## Cs2KVI6 (Fm-3m, #225)
TM results
spin polarisation near the Fermi level: 99.97 %
largest spin moment on one atom: 1.916 μB

## Co2Ga2Se5 (P-3m1, #164)
rVV10 results
spin polarisation near the Fermi level: 91.39 %
largest spin moment on one atom: 1.022 μB